First-principles data

| Compound | Method | Volume change per solute atom [Å^3] |
|---|---|---|
| Re in Al at 550 K | r²SCAN | -6.20 |